Calculated properties

Formula, System, Method, Remark, Quadrupole coupling C_Q of ²H [MHz], Field-gradient asymmetry η
amorphous In-Ga-Zn-O (In:Ga:Zn = 3:2:1), "H atom (of a hydroxyl; nearest O at 0.969 and 2.55 Å; its O has Ga at 2.04 Å (which has 5 O), In at 2.23 Å (6 O), In at 2.32 Å (6 O)) at interstitial H (charge -1; as a hydroxyl; nearest metals Ga at 2.5 Å, In at 2.7 Å, In at 2.9 Å, In at 2.9 Å and In at 3.0 Å)", r2SCAN, "such values missed their lab check, which had only other elements; a learned potential made the glass; it may ionize in a larger cell; metals trap two of the electrons, and in HSE06 such forms are almost never as stable as charge +1; includes a lasting rearrangement of the glass", 0.292, 0.05
amorphous indium-gallium oxide (1:5 In:Ga), "H atom (neighbours Ga at 1.58 Å (which has 4 O), Ga at 2.15 Å (5 O); nearest O at 2.55 and 2.69 Å) at an O vacancy holding one H (charge +1; as H on metal; the missing O was bonded to 3 Ga; nearest metals Ga at 2.0 Å, Ga at 2.1 Å, Ga at 2.2 Å, In at 3.5 Å and In at 3.7 Å)", r2SCAN, "such values missed their lab check, which had only other elements; a learned potential made the glass", 0.082, 0.07
amorphous In-Ga-Zn-O (In:Ga:Zn = 1:2:1), "H atom (of a hydroxyl; nearest O at 0.980 and 2.12 Å; its O has Ga at 1.89 Å (which has 4 O), Ga at 1.99 Å (5 O)) at interstitial H (charge -1; as a hydroxyl; nearest metals Ga at 2.4 Å, Ga at 2.4 Å, In at 2.8 Å, Ga at 2.9 Å and Ga at 3.0 Å)", LAK on r2SCAN geometries, "such values missed their lab check, which had only other elements; a learned potential made the glass; it may ionize in a larger cell; metals trap two of the electrons, and in HSE06 such forms are almost never as stable as charge +1; includes a lasting rearrangement of the glass", 0.250, 0.15
amorphous indium-zinc oxide (1:5 In:Zn), "H atom (of a hydroxyl; nearest O at 0.995 and 1.79 Å; its O has Zn at 2.07 Å (which has 4 O), In at 2.15 Å (5 O), In at 2.35 Å (6 O)) at an O vacancy holding two H (charge +2; as one H on metal and a hydroxyl; the missing O was bonded to 2 In and 2 Zn; nearest metals Zn at 1.8 Å, In at 2.4 Å, In at 2.4 Å, Zn at 2.8 Å and Zn at 3.6 Å)", r2SCAN, "such values missed their lab check, which had only other elements; a learned potential made the glass", 0.205, 0.05
amorphous In-Ga-Zn-O (In:Ga:Zn = 2:3:1), "H atom (of a hydroxyl; nearest O at 0.972 and 1.97 Å; its O has Ga at 2.05 Å (which has 6 O), Ga at 2.12 Å (5 O), In at 2.25 Å (5 O)) at an O vacancy holding two H (charge +2; as one H on metal and a hydroxyl; the missing O was bonded to 2 In and 2 Ga; nearest metals Ga at 1.9 Å, Ga at 2.4 Å, In at 2.5 Å, In at 3.0 Å and In at 3.4 Å)", r2SCAN, "such values missed their lab check, which had only other elements; a learned potential made the glass", 0.270, 0.04
amorphous indium-gallium oxide (1:2 In:Ga), "H atom (neighbours Ga at 1.65 Å (which has 5 O), Ga at 1.87 Å (5 O); nearest O at 2.40 and 2.52 Å) at interstitial H (charge -1; as H on metal; nearest metals Ga at 1.7 Å, Ga at 1.9 Å, In at 3.3 Å, Ga at 3.4 Å and Ga at 3.4 Å)", r2SCAN, "such values missed their lab check, which had only other elements; a learned potential made the glass; usually not the lowest form at this charge", 0.060, 0.41
"InGaZnO4 (amorphous, quench rate = 3 K/ps)", "H atom (neighbours In at 1.76 Å (which has 5 O), Zn at 2.22 Å (5 O); nearest O at 2.57 and 2.79 Å) at an O vacancy holding two H (charge 0; as two H on metals; the missing O was bonded to 2 In and 2 Zn; nearest metals In at 2.0 Å, Zn at 2.0 Å, Zn at 2.2 Å, In at 2.7 Å and Ga at 3.3 Å)", LAK on r2SCAN geometries, "such values missed their lab check, which had only other elements; a learned potential made the glass", 0.060, 0.16